First-principles data

## α-cristobalite SiO2(101) with 4.9 Si-H per nm², etch step (*O)3SiH + HF(g) + NH3(g) → (*O)2SiHF + *OH + NH3(g) (HF breaking the Si-O back bond, with NH3 as the proton's relay), 1.63 nm² supercell
r²SCAN+rVV10 results
highest occupied level of the slab (before the step, relative to vacuum): -8.13 eV
lowest unoccupied level of the slab (before the step, relative to vacuum): -0.74 eV
highest occupied level of the slab (after the step, with any gaseous product gone, relative to vacuum): -7.96 eV
lowest unoccupied level of the slab (after the step, with any gaseous product gone, relative to vacuum): -0.71 eV